Calculations on Bi3TlO4I2 (Amm2, no. 38) (gap: HSE06, wavelength: 1550, thickness: 500) with HSE06 (with PBE's spin-orbit coupling added) yield a calculated lowest direct gap minus fundamental gap (SOC included) of 0.40 eV.